First-principles data

rVV10 gives Ir substituting for Te (6-fold site) in Te4O9 (R-3) (1 in 16) an energy of substitution of 1.38 eV.

r2SCAN+SOC predicts that Au substituting for Zn (8-fold site) in Ca4Zn3Sn (R-3m) (1 in 12) has an energy of substitution of -1.20 eV.

r2SCAN+D3(BJ)-ATM+SOC gives the Si_In defect (site 2 of 2) in In₄Ag₁₅Au (#123) (1 in every 8 substituted) (remark: doubtful: it includes the strain energy of another functional's geometry) an energy of substitution of 1.16 eV.

GGA-PBEsol predicts that the N_S defect (4-fold site) in trivanadium tetrasulfide (#176) (1 in every 16 substituted) has an energy of substitution of 1.21 eV.

mBEEF predicts that the Rh_Ru defect in Ru₂Y₅O₁₂ (#12) (1 in every 4 substituted) (remark: doubtful: it includes the strain energy of another functional's geometry) has an energy of substitution of 1.01 eV.

AM05 gives In substituting for Ag (site 3 of 3) in Ag3Cu3Al (R3m) (1 in 12) (remark: doubtful: it includes the strain energy of another functional's geometry) an energy of substitution of -0.21 eV.

r²SCAN predicts that the Sn_Co defect in Pt₃Co (#221) (1 in every 8 substituted) has an energy of substitution of -0.54 eV.

r²SCAN gives the Gd_Ti defect in orthorhombic perovskite barium titanate (1 in every 8 substituted) an energy of substitution of 2.58 eV.

DFT-LDA gives the Cu_Sn defect in SnPbS₂ (#166) (1 in every 8 substituted) (remark: doubtful: it includes the strain energy of another functional's geometry) an energy of substitution of 1.19 eV.

r²SCAN gives the As_Si defect (site 1 of 2) in PdIrNb₂Si₂ (#26) (1 in every 8 substituted) an energy of substitution of 0.94 eV.

DFT-LDA predicts that the Br_Se defect (site 1 of 4) in GeBi₄Se₇ (#164) (1 in every 21 substituted) (remark: doubtful: it includes the strain energy of another functional's geometry) has an energy of substitution of -0.29 eV.

HSE gives S substituting for P (site 3 of 7) in Ga6Al2NP7 (R3m) (1 in 21) an energy of substitution of 0.32 eV.

r²SCAN predicts that the As_Si defect in Au₃RbSi (#146) (1 in every 7 substituted) has an energy of substitution of 0.21 eV.

DFT-LDA predicts that Cd substituting for Zn in ZnInAsSe (R3m) (1 in 7) (remark: doubtful: it includes the strain energy of another functional's geometry) has an energy of substitution of 0.07 eV.

vdW-DF2 gives the Pb_Mg defect (site 3 of 3) in Hf₃Mg₅ (#123) (1 in every 20 substituted) (remark: doubtful) an energy of substitution of 0.10 eV.

GGA-PBEsol gives the Al_In defect in wolframite indium tantalate (#13) (1 in every 8 substituted) an energy of substitution of -2.93 eV.

DFT-LDA predicts that the I_Te defect (next to 2 Mo and 1 W) in Mo₃WSe₅Te₃ (#1) (1 in every 6 substituted) (remark: doubtful: it includes the strain energy of another functional's geometry) has an energy of substitution of 0.66 eV.

MACE-MPA-0 (machine-learned potential) gives the Bi_S defect (site 2 of 2) in a sheet of Sn₃S₅Se (1 in every 20 substituted) an energy of substitution of 1.52 eV.

PET-OMat-S (machine-learned potential) gives V substituting for Al in NbRu2Al (Fm-3m) (1 in 8) an energy of substitution of 1.66 eV.

optB88-vdW predicts that the Bi_Te defect (site 1 of 2) in W₃S₄Te₂ (#8) (1 in every 6 substituted) (remark: doubtful: it includes the strain energy of another functional's geometry) has an energy of substitution of 1.42 eV.

GGA-PBEsol predicts that the Mn_Ta defect in GaTa₂C MAX phase (#194) (1 in every 16 substituted) has an energy of substitution of 1.39 eV.

MS1 gives the Se_As defect (site 1 of 2) in HfMgAs₂ (#160) (1 in every 32 substituted) (remark: doubtful: it includes the strain energy of another functional's geometry) an energy of substitution of -0.75 eV.

rVV10 gives the P_S defect (site 2 of 3) in Sn₄Ge₄S₃Se₅ (#6) (1 in every 6 substituted) an energy of substitution of 1.71 eV.

r2SCAN+D3(BJ)-ATM gives a vanadium substitutional on titanium (site 2 of 2) in Ti₄LaCa₃O₁₂ (#6) (1 in every 8 substituted) (remark: doubtful: it includes the strain energy of another functional's geometry) an energy of substitution of 1.48 eV.

r²SCAN gives the Sn_Mn defect (next to 8 Mn) in D03 trimanganese silicide (1 in every 24 substituted) (remark: doubtful: the cells may be in different spin or electronic states, so their differences needn't come from the stated change) an energy of substitution of -0.12 eV.

MACE-MPA-0 (machine-learned potential) predicts that the B_C defect (next to 1 Cr and 5 Ti) in Ti₃CrC₂N₂ (#99) (1 in every 8 substituted) has an energy of substitution of 0.98 eV.

PET-OMat-S (machine-learned potential) predicts that Te substituting for As (4-fold site) in Ca2AgCu4As3 (C222) (1 in 9) has an energy of substitution of 0.00 eV.

DFT-LDA gives As substituting for P (site 3 of 3) in La2Ni4GeP3 (Cmm2) (1 in 9) (remark: doubtful: it includes the strain energy of another functional's geometry) an energy of substitution of 0.40 eV.

r²SCAN gives the Cd_Al defect (site 1 of 3) in h-Al₂Ti (1 in every 24 substituted) an energy of substitution of 0.99 eV.

GGA-PBEsol predicts that the Zn_Ga defect in BiGa₂Au₉ (#191) (1 in every 6 substituted) has an energy of substitution of 0.02 eV.

r²SCAN predicts that the Gd_La defect (13-fold site) in Zn₂La₃ (#139) (1 in every 15 substituted) (remark: doubtful: the cells may be in different spin or electronic states, so their differences needn't come from the stated change) has an energy of substitution of -0.10 eV.

PET-OMat-S (machine-learned potential) gives the Al_Ni defect (site 2 of 2) in Ni₂WTiSi₂ (#11) (1 in every 8 substituted) an energy of substitution of 1.05 eV.